{"formula": "bare θ-TaN(0001), ending in Ta", "case": "surface Ta atom (bonded to 3 N, and to 2 F of the adsorbate; 0.1 Å above the adsorbate-free surface's top heavy atom) beside reacted MoF6 (split into F4Mo (on Ta) and 2 × F (on Ta)), surface concentration Γ = 1.12 nm⁻²", "xc": "PBEsol ΔSCF on r2SCAN+rVV10 geometries", "remark": "its lab check passed, but had no case like this; the surface is metastable, as it has a lower form; other products may be lower", "tantalum 4f7/2 core-electron binding energy shift (ΔCEBE) from the same level in the substrate [eV]": -0.11}